Computed values

CuIn₂S₄ in I4₁/amd, manganese at the indium position, 1/8 substitution
functional: DFT (LDA)
net spin moment of the cell: 2.552 μB
largest spin moment on one atom: 3.082 μB

ε-FeSi in P213, (001) surface, 6.6 Å film
functional: DFT-PBE
remark: doubtful: it includes the strain energy of another functional's geometry
surface energy: 2.41 J/m²

BiSb₃Te₆, two-dimensional (2D) nanosheet
functional: DFT (LDA)
electron affinity: 4.58 eV

CMoTi in P3m1, (112̄0)-oriented surface, 7.5-Å-thick slab
functional: optB86b-vdW
density of states within about 0.2 eV of the Fermi level: 0.770 states/eV per atom

C40 NbSi2 in P6222, (0001) surface, 4.4 Å film
functional: DFT-PBEsol
surface energy: 2.41 J/m²

Al₂InN₃ in P6₃mc
functional: DFT-PBE
calculated widest gap near the Fermi level: 1.413 eV
calculated gap between filled and empty levels: 1.413 eV

CSi₁₄Sn in P4̄2m, neutral silicon vacancy (site 2 of 5), 32-site supercell
functional: DFT-PBEsol
mean outward shift of the defect site's first shell of neighbours: -0.093 Å
largest shift of a host atom: 0.178 Å

K₃P in P6₃/mmc, neutral potassium vacancy (11-fold site), 24-site supercell
functional: SCAN
largest spin moment on one atom: 0.072 μB

Sb₂Se₃ in Pnma, two-dimensional (2D) nanosheet, N = 4 layers
functional: DFT-r2SCAN
calculated band gap: 0.94 eV
lab value: bulk Sb2Se3 (orthorhombic, Pnma): band gap = 1.2 eV

gamma-AlTi in P4/mmm, neutral aluminum vacancy, 32-site supercell
functional: r²SCAN+rVV10
density of states within about 0.4 eV of the Fermi level: 0.837 states/eV per atom

ordered Sc₀.₈In₀.₂N in R3̄m
functional: PET-OMat-S (machine-learned potential)
shear modulus (Hill average): 124.4 GPa
Young's modulus (Hill average): 305.3 GPa
elastic constant C11: 376.7 GPa
elastic constant C12: 100.3 GPa
elastic constant C13: 88.23 GPa
elastic constant C33: 371.9 GPa

SnSi2Ge3 in Imm2
functional: PW91
remark: doubtful: it includes the strain energy of another functional's geometry
formation energy: 0.06 eV per atom